Calculated properties

At the RPBE level, FeCoNi (P3m1, trigonal) (shear strain of +3.6% between the [0001] and [1-100] directions) shows a density of states within about 0.2 eV of the Fermi level of 1.180 states/eV per atom, a mean Fermi velocity of 2.513 10⁵ m/s, a spin polarisation near the Fermi level of -72.63 % and a largest spin moment on one atom of 2.570 μB.

According to r²SCAN, Cd6STe5 (P-4m2) has a formation energy of -0.59 eV/atom.

According to PBEsol+U, Pb2HfTiO6 (P4mm, tetragonal) (remark: doubtful) has a mean electron effective mass of 0.89 m_e.

At the PBEsol level, CsNaPb2Br6 (P4/mmm, tetragonal) shows a volume of 40.2 Å³/atom.